Calculated properties

formula & symmetry & system & method & remark & result & observed \\
\hline
trigonal SnSiTe3 & P-31m, #162 & (10-13) surface & r2SCAN+rVV10 & - & E_surf 0.28 J m⁻² & - \\
monoclinic Pd6Ag3Ge & C2/m, #12 & - & r2SCAN, from the optical spectrum & - & plasma frequency of the conduction electrons 5.10 eV & - \\
monoclinic LiTlCdSe3 & Cm, #8 & (010) surface & r2SCAN+rVV10 & - & E_surf 0.45 J m⁻² & - \\
orthorhombic Sc5Ge2Bi2 & Cmce, #64 & - & DFT-r2SCAN & - & modulus of rigidity 44 GPa; Young modulus 110 GPa & - \\
triclinic BaBS3 & P1, #1 & (101) surface & DFT-r2SCAN & - & E_surf 0.36 J m⁻² & - \\
rhombohedral Ba2AsI & R-3m, #166 & - & r2SCAN+rVV10 & - & total magnetic moment per atom 0.00 μB/atom & - \\
orthorhombic CoCrO4 & Cmcm, #63 & - & r2SCAN+U & - & frequency of the lowest Γ-point optical mode 139 cm^-1 & - \\
orthorhombic Ca2SnO4 & Pbam, #55 & wavelength: 203, thickness: 2000, diameter: 50, bias: 3, gap: HSE06, bands: semilocal, shift: 1.24 & a photodiode's simulation (drift-diffusion from r2SCAN and HSE06, with an input set by hand) & with an input set by hand & bandwidth (BW) as a photodiode 6.45 GHz; photodiode quantum efficiency (QE) at 203 nm 100 %; bandwidth × quantum efficiency 6.45 GHz; photodiode saturation current density 716.2 A/cm² & - \\
TiGaSi & Cmcm & gap: HSE06, wavelength: 365, period: 100, width: 30, height: 150 & Meep, on PBEsol & - & extinction ratio of the wire grid at 365 nm 40.9 dB; wire-grid polarizer transmittance at 365 nm 63 % & - \\
monoclinic NaCaBe2(BO3)2F & Cc, #9 & - & a fit to the RPA's screening (on r2SCAN's bands) & - & range-separation parameter 1.44 Å⁻¹ & - \\
V2MoRu & Fm-3m & - & HSE06, intrinsic part, bands filled at 300 K & - & σSH (HSE06) -183 ħ/e S/cm; HSE06 spin Hall conductivity with spin polarization parallel to the spin current 0 ħ/e S/cm & - \\
tetragonal Sc3Ir2 & I4/mmm, #139 & - & r2SCAN+rVV10 & - & transport spin polarisation Pt (negative for minority spin) 0.00 %; RMS Fermi velocity vF,rms 4.35 10⁵ m/s; ωp,min over all directions 2.61 eV; ρλ product 17.5 10⁻¹⁶ Ω m²; ρλ figure of merit along the optimum axis 9.5 10⁻¹⁶ Ω m²; (ρλ)_max (worst axis) 30.6 10⁻¹⁶ Ω m² & - \\
As4S5 & P21 & - & r2SCAN+rVV10 & - & mass per unit volume 3.28 g/cm^3; decomposition energy ΔEd (compound minus competing phases) 51 meV per atom; cohesive energy of the solid 3.19 eV atom⁻¹ & As4S5 (uzonite, P21/m): density 3.41 g/cm³ (from X-ray cell) \\
rhombohedral YZnPO & R-3m, #166 & - & DFT-r2SCAN & - & κL along a at 300 K (BTE, r2SCAN) 9.80 W/(m·K); lattice thermal conductivity along the b axis at 300 K (BTE, r2SCAN) 9.80 W/(m·K); lattice thermal conductivity along [001] at 300 K obtained by solving the BTE with r2SCAN force constants 6.06 W/(m·K); MFP below which phonons contribute 50% of κ_lat at 300 K (r²SCAN, BTE) 68.5 nm; average LTC at 300 K excluding isotope scattering, from r2SCAN Boltzmann transport calculations 8.72 W/(m·K); r2SCAN BTE 4ph share of heat-carrying phonon scattering at T = 300 K 7.4 % & - \\
orthorhombic FeIr2 & Immm, #71 & - & DFT-r2SCAN & - & max. atomic moment 3.00 μ_B; spontaneous magnetization 0.74 T; Fermi-level spin polarization magnitude 15 %; energy advantage of parallel spin alignment over the best alternative arrangement 45 meV per magnetic atom & - \\
ZrNF & P21/c & - & r2SCAN+rVV10 & - & total magnetic moment per atom 0.00 μB/atom & - \\